DFT results

N in place of O at the 180° domain wall on (100) in polar orthorhombic (Pca21) Hf0.5Zr0.5O2 (with the tetragonal pattern kept and the polar layers in register, cations ordered in planes that alternate along c, charge -1, defect at (0.25, 0.25, 0.25) of the non-polar parent's cell, 4-fold O site, one defect per 51 Å² of wall, wall moving with oxygen staying in its cation tetrahedron) was studied in PBEsol on r2SCAN+rVV10 geometries (remark: not checked against measurements; the fixed cell favours places midway through a step; depends on the cell's width; uncorrected for its images' field, which can attract the wall), where its energy barrier for the domain wall to step through the defect in the easier direction equals 0.341 eV, its barrier to the wall stepping through the defect in the less favorable direction equals 0.345 eV, its overall energy barrier for the domain wall to pass the defect, easier direction equals 0.397 eV and its overall energy barrier for the domain wall to pass the defect, harder direction equals 0.414 eV.
Within HSE06 on r2SCAN+rVV10 geometries, an Gd_Hf–V_O pair at the 180° domain wall lying in the (010) plane of the polar o-phase (Pca2₁) of Hf0.5Zr0.5O2 (X2^- mode changes sign across the DW, polar layers unshifted (locally Pbca), [001] layered cation ordering, q = +1, pair at (0, 0, 0) and (0.25, -0.25, -0.25) in the nonpolar reference cell, O_3c site, 1 pair/53 Å² of DW, DW motion by O shifts across the cation plane) (remark: not checked against measurements; the defect partly reverses its neighbours; the defect changes its form as the wall passes; a layer can be half reversed, so the wall's places are only nominal; the defect's form is only metastable; a well on the path isn't counted; uncorrected for its images' field, which can attract the wall) is found to have an energy barrier for the domain wall to step through the defect in the easier direction of 1.163 eV, a barrier to the wall stepping through the defect in the less favorable direction of 1.321 eV, an overall energy barrier for the domain wall to pass the defect, easier direction of 1.365 eV and an overall energy barrier for the domain wall to pass the defect, harder direction of 1.613 eV.